DFT results

| crystal | symmetry | system | theory | remark | result |
|---|---|---|---|---|---|
| orthorhombic Mg5Tl2 | #72 | r2SCAN-optimized geometry with lattice parameters c < a < b | PBEsol | - | ballistic-limit conductance per cross-sectional area, current crossing the (111) plane 0.489 ×10¹⁵ S/m² |
| NaCl-type YP | - | relaxed using the r2SCAN functional | LAK | its Fermi surface is small, so slight doping could change this greatly | ballistic-limit conductance per cross-sectional area, current crossing the (001) plane 0.0372 ×10¹⁵ S/m²; ballistic-limit conductance per cross-sectional area, current crossing the (110) plane 0.0383 ×10¹⁵ S/m²; ballistic-limit conductance per cross-sectional area, current crossing the (111) plane 0.0387 ×10¹⁵ S/m² |
| orthorhombic SrHg2 | #74 | r2SCAN-relaxed structure, a < b < c | LAK | - | ballistic-limit conductance per cross-sectional area, current crossing the (111) plane 0.416 ×10¹⁵ S/m² |
| hexagonal SrPd5 | #191 | - | LAK | not checked against measurements | ballistic-limit conductance per cross-sectional area, current crossing the (0001) plane 0.805 ×10¹⁵ S/m²; ballistic-limit conductance per cross-sectional area, current crossing the (10-10) plane 0.553 ×10¹⁵ S/m²; ballistic-limit conductance per cross-sectional area, current crossing the (11-20) plane 0.562 ×10¹⁵ S/m²; ballistic-limit conductance per cross-sectional area, current crossing the (10-11) plane 0.780 ×10¹⁵ S/m²; ⟨G/A⟩ in the ballistic limit, averaged over all plane normals 0.701 ×10¹⁵ S/m² |
| LuCu4Al8 | I4/mmm | r2SCAN structure | PBEsol | - | ballistic-limit conductance per cross-sectional area, current crossing the (001) plane 0.470 ×10¹⁵ S/m²; ballistic-limit conductance per cross-sectional area, current crossing the (100) plane 0.421 ×10¹⁵ S/m²; ballistic-limit conductance per cross-sectional area, current crossing the (110) plane 0.450 ×10¹⁵ S/m²; ballistic-limit conductance per cross-sectional area, current crossing the (101) plane 0.451 ×10¹⁵ S/m²; ballistic-limit conductance per cross-sectional area, current crossing the (111) plane 0.444 ×10¹⁵ S/m² |
| β-LiAl | - | - | r2SCAN with spin–orbit coupling | not checked against measurements | ballistic-limit conductance per cross-sectional area, current crossing the (001) plane 0.177 ×10¹⁵ S/m²; ballistic-limit conductance per cross-sectional area, current crossing the (110) plane 0.179 ×10¹⁵ S/m²; ballistic-limit conductance per cross-sectional area, current crossing the (111) plane 0.175 ×10¹⁵ S/m²; ⟨G/A⟩ in the ballistic limit, averaged over all plane normals 0.178 ×10¹⁵ S/m² |
| orthorhombic NbNi3 | #59 | r2SCAN cell and atomic positions, with b > c > a | r2SCAN with spin–orbit coupling | - | ballistic-limit conductance per cross-sectional area, current crossing the (111) plane 0.545 ×10¹⁵ S/m² |
| orthorhombic LuNiAl4 | #63 | r2SCAN cell and atomic positions, with b > c > a | r²SCAN | - | ballistic-limit conductance per cross-sectional area, current crossing the (111) plane 0.540 ×10¹⁵ S/m² |
| hexagonal ZrCuGa | #194 | - | HSE06 | not checked against measurements; the lattice has imaginary phonons at 295 K in one or more functionals | ballistic-limit conductance per cross-sectional area, current crossing the (0001) plane 0.611 ×10¹⁵ S/m²; ballistic-limit conductance per cross-sectional area, current crossing the (10-10) plane 0.552 ×10¹⁵ S/m²; ballistic-limit conductance per cross-sectional area, current crossing the (11-20) plane 0.566 ×10¹⁵ S/m²; ballistic-limit conductance per cross-sectional area, current crossing the (10-11) plane 0.614 ×10¹⁵ S/m²; ⟨G/A⟩ in the ballistic limit, averaged over all plane normals 0.613 ×10¹⁵ S/m² |
| hexagonal Zr5Sn3C | #193 | relaxed using the r2SCAN functional | r²SCAN | - | ballistic-limit conductance per cross-sectional area, current crossing the (0001) plane 0.459 ×10¹⁵ S/m²; ballistic-limit conductance per cross-sectional area, current crossing the (10-10) plane 0.257 ×10¹⁵ S/m²; ballistic-limit conductance per cross-sectional area, current crossing the (11-20) plane 0.260 ×10¹⁵ S/m²; ballistic-limit conductance per cross-sectional area, current crossing the (10-11) plane 0.408 ×10¹⁵ S/m² |
| VRh3 | Pm-3m | r2SCAN structure | PBEsol | - | ballistic-limit conductance per cross-sectional area, current crossing the (001) plane 0.852 ×10¹⁵ S/m²; ballistic-limit conductance per cross-sectional area, current crossing the (110) plane 0.798 ×10¹⁵ S/m²; ballistic-limit conductance per cross-sectional area, current crossing the (111) plane 0.815 ×10¹⁵ S/m² |
| orthorhombic BaSi | #63 | r2SCAN-optimized geometry with lattice parameters c < a < b | PBEsol | - | ballistic-limit conductance per cross-sectional area, current crossing the (001) plane 0.198 ×10¹⁵ S/m²; ballistic-limit conductance per cross-sectional area, current crossing the (100) plane 0.103 ×10¹⁵ S/m²; ballistic-limit conductance per cross-sectional area, current crossing the (010) plane 0.0717 ×10¹⁵ S/m²; ballistic-limit conductance per cross-sectional area, current crossing the (110) plane 0.104 ×10¹⁵ S/m²; ballistic-limit conductance per cross-sectional area, current crossing the (101) plane 0.170 ×10¹⁵ S/m²; ballistic-limit conductance per cross-sectional area, current crossing the (011) plane 0.189 ×10¹⁵ S/m² |
| orthorhombic Y2CuGe6 | #38 | r2SCAN-optimized geometry with lattice parameters b < a < c | LAK | - | ballistic-limit conductance per cross-sectional area, current crossing the (001) plane 0.222 ×10¹⁵ S/m²; ballistic-limit conductance per cross-sectional area, current crossing the (100) plane 0.325 ×10¹⁵ S/m²; ballistic-limit conductance per cross-sectional area, current crossing the (010) plane 0.342 ×10¹⁵ S/m²; ballistic-limit conductance per cross-sectional area, current crossing the (110) plane 0.301 ×10¹⁵ S/m²; ballistic-limit conductance per cross-sectional area, current crossing the (101) plane 0.323 ×10¹⁵ S/m²; ballistic-limit conductance per cross-sectional area, current crossing the (011) plane 0.339 ×10¹⁵ S/m² |
| Ni2ZnGe | Fm-3m | - | HSE06 | not checked against measurements | ballistic-limit conductance per cross-sectional area, current crossing the (001) plane 1.05 ×10¹⁵ S/m²; ballistic-limit conductance per cross-sectional area, current crossing the (110) plane 1.03 ×10¹⁵ S/m²; ballistic-limit conductance per cross-sectional area, current crossing the (111) plane 1.05 ×10¹⁵ S/m²; ⟨G/A⟩ in the ballistic limit, averaged over all plane normals 1.04 ×10¹⁵ S/m² |
| beta-ZrSi | - | r2SCAN-optimized geometry with lattice parameters c < a < b | HSE06 | - | ballistic-limit conductance per cross-sectional area, current crossing the (111) plane 0.305 ×10¹⁵ S/m² |
| tetragonal Lu2Au2In | #127 | relaxed using the r2SCAN functional | r2SCAN with spin–orbit coupling | - | ballistic-limit conductance per cross-sectional area, current crossing the (001) plane 0.630 ×10¹⁵ S/m²; ballistic-limit conductance per cross-sectional area, current crossing the (100) plane 0.268 ×10¹⁵ S/m²; ballistic-limit conductance per cross-sectional area, current crossing the (110) plane 0.259 ×10¹⁵ S/m²; ballistic-limit conductance per cross-sectional area, current crossing the (101) plane 0.599 ×10¹⁵ S/m²; ballistic-limit conductance per cross-sectional area, current crossing the (111) plane 0.573 ×10¹⁵ S/m² |